{"compound": "hydroxylated wurtzite ZnO(0001) (5.6 bridging OH/nm²)", "system": "surface Zn atom (bonded to 3 O, and to N of the adsorbate; 1.3 Å below the adsorbate-free surface's top heavy atom; one of 3 alike) beside the adsorbed product of the step OH* + N2H4 → NHNH2* + H2O, at a coverage of 0.92/nm²", "method": "r2SCAN on r2SCAN+rVV10 geometries", "remark": "the slab has an unscreened polarization field; the product may have lower forms", "Bader charge of Zn (ground state) [e]": 1.24, "Bader charge of Zn (with the core hole, counting its charge) [e]": 1.83, "range of the initial-state Zn 2p3/2 shifts over the like atoms (highest less lowest) [eV]": 0.24}
{"compound": "zinc-blende ZnS", "space_group": "F-43m", "system": "Na on Zn's site next to a vacancy of S, charge -1", "method": "r²SCAN", "Bader charge of Zn (mean over 3 atoms 2.4 Å from the defect's centre) [e]": 0.60, "Bader charge of S (mean over 3 atoms 3.2 Å from the defect's centre) [e]": -1.01, "Bader charge of S (mean over 6 atoms 3.8 Å from the defect's centre) [e]": -0.94, "Bader charge of Zn (mean over 2 atoms 4.0 Å from the defect's centre) [e]": 0.93, "Bader charge of S (mean over 3 atoms 4.6 Å from the defect's centre) [e]": -0.94, "Bader charge of Zn (mean over 3 atoms 5.0 Å from the defect's centre) [e]": 0.94}